First-principles data

## argon–tungsten neutral-atom pair in isolation, lowest-energy electronic solution found, vs. two non-interacting atoms
scalar-relativistic r²SCAN results
remark: not checked against measurements; lacks spin-orbit coupling, which matters here
pair interaction energy at an interatomic distance of 2.8 Å: 0.196 eV
pair interaction energy at an interatomic distance of 3 Å: 0.093 eV
pair interaction energy at an interatomic distance of 3.25 Å: 0.027 eV

## fluorine–selenium neutral-atom pair in isolation, lowest-energy electronic solution found, vs. two non-interacting atoms
scalar-relativistic r²SCAN results
remark: not checked against measurements
pair interaction energy at an interatomic distance of 1 Å: 38.79 eV
pair interaction energy at an interatomic distance of 1.1 Å: 20.12 eV
pair interaction energy at an interatomic distance of 1.2 Å: 9.328 eV
pair interaction energy at an interatomic distance of 1.3 Å: 3.132 eV
pair interaction energy at an interatomic distance of 1.4 Å: -0.359 eV
pair interaction energy at an interatomic distance of 1.5 Å: -2.243 eV

## an isolated pair of neutral Ni and Hf atoms, lowest electronic state found, relative to the separate atoms
scalar-relativistic MP2 results
remark: not checked against measurements; lacks spin-orbit coupling, which matters here
pair interaction energy at an interatomic distance of 1 Å: 126.3 eV
pair interaction energy at an interatomic distance of 1.1 Å: 73.24 eV
pair interaction energy at an interatomic distance of 1.2 Å: 41.38 eV

## tin–barium neutral-atom pair in isolation, lowest-energy electronic solution found, vs. two non-interacting atoms
scalar-relativistic CCSD(T) results
remark: not checked against measurements
pair interaction energy at an interatomic distance of 2.8 Å: -0.646 eV

## rhenium–bismuth neutral-atom pair in isolation, lowest-energy electronic solution found, vs. two non-interacting atoms
scalar-relativistic r²SCAN results
remark: not checked against measurements; lacks spin-orbit coupling, which matters here
pair interaction energy at an interatomic distance of 2 Å: 2.806 eV
pair interaction energy at an interatomic distance of 2.2 Å: -0.511 eV
pair interaction energy at an interatomic distance of 2.4 Å: -1.556 eV

## helium–lanthanum neutral-atom pair in isolation, lowest-energy electronic solution found, vs. two non-interacting atoms
scalar-relativistic MP2 results
remark: not checked against measurements
pair interaction energy at an interatomic distance of 1.4 Å: 7.297 eV
pair interaction energy at an interatomic distance of 1.5 Å: 5.105 eV
pair interaction energy at an interatomic distance of 1.6 Å: 3.536 eV
pair interaction energy at an interatomic distance of 1.8 Å: 1.718 eV
pair interaction energy at an interatomic distance of 2 Å: 0.911 eV
pair interaction energy at an interatomic distance of 2.2 Å: 0.572 eV

## molybdenum–cadmium neutral-atom pair in isolation, lowest-energy electronic solution found, vs. two non-interacting atoms
scalar-relativistic ωB97M-V results
remark: not checked against measurements
pair interaction energy at an interatomic distance of 2.4 Å: 0.613 eV
pair interaction energy at an interatomic distance of 2.6 Å: 0.025 eV
pair interaction energy at an interatomic distance of 2.8 Å: -0.201 eV

## niobium–tungsten neutral-atom pair in isolation, lowest-energy electronic solution found, vs. two non-interacting atoms
scalar-relativistic PBE0 results
remark: not checked against measurements; lacks spin-orbit coupling, which matters here
pair interaction energy at an interatomic distance of 1.1 Å: 127.6 eV
pair interaction energy at an interatomic distance of 1.2 Å: 75.25 eV
pair interaction energy at an interatomic distance of 1.3 Å: 43.04 eV
pair interaction energy at an interatomic distance of 1.4 Å: 23.18 eV
pair interaction energy at an interatomic distance of 1.5 Å: 11.14 eV
pair interaction energy at an interatomic distance of 1.6 Å: 4.114 eV

## aluminum–arsenic neutral-atom pair in isolation, lowest-energy electronic solution found, vs. two non-interacting atoms
scalar-relativistic ωB97M-V results
remark: not checked against measurements
pair interaction energy at an interatomic distance of 1.1 Å: 45.70 eV
pair interaction energy at an interatomic distance of 1.2 Å: 30.64 eV
pair interaction energy at an interatomic distance of 1.3 Å: 20.34 eV
pair interaction energy at an interatomic distance of 1.4 Å: 13.11 eV
pair interaction energy at an interatomic distance of 1.5 Å: 8.018 eV
pair interaction energy at an interatomic distance of 1.6 Å: 4.484 eV

## niobium–cadmium neutral-atom pair in isolation, lowest-energy electronic solution found, vs. two non-interacting atoms
scalar-relativistic MP2 results
remark: not checked against measurements
pair interaction energy at an interatomic distance of 1 Å: 216.1 eV
pair interaction energy at an interatomic distance of 1.1 Å: 139.6 eV
pair interaction energy at an interatomic distance of 1.2 Å: 92.13 eV
pair interaction energy at an interatomic distance of 1.3 Å: 61.58 eV
pair interaction energy at an interatomic distance of 1.4 Å: 41.43 eV
pair interaction energy at an interatomic distance of 1.5 Å: 28.02 eV

## an isolated pair of neutral Sr and Pd atoms, lowest electronic state found, relative to the separate atoms
scalar-relativistic ωB97M-V results
remark: not checked against measurements
pair interaction energy at an interatomic distance of 2.2 Å: -0.999 eV

## beryllium–zirconium neutral-atom pair in isolation, lowest-energy electronic solution found, vs. two non-interacting atoms
scalar-relativistic MP2 results
remark: not checked against measurements
pair interaction energy at an interatomic distance of 0.1 Å: 10962.9 eV
pair interaction energy at an interatomic distance of 0.125 Å: 7563.7 eV
pair interaction energy at an interatomic distance of 0.15 Å: 5464.2 eV
pair interaction energy at an interatomic distance of 0.2 Å: 3173.2 eV
pair interaction energy at an interatomic distance of 0.25 Å: 2056.2 eV
pair interaction energy at an interatomic distance of 0.3 Å: 1417.8 eV